Simulation summary

r²SCAN predicts that Mg2Zn2SSe3 (space group P3m1) (+2% [11-20] uniaxial strain) has a static ε_r of 8.3.

r²SCAN predicts that BiInS3 (space group P21/m) ((010) biaxial strain, ε = -1.6%) has a static ε_r of 33.5.

PBEsol predicts that BeCd3TeS3 (space group R3m) (remark: doubtful) has a static ε_r of 10.5.

PBEsol predicts that LaPbSbO6 (space group P312) (+2% biaxial strain in the (11-20) plane, other dimensions held) has a static ε_r of 18.2.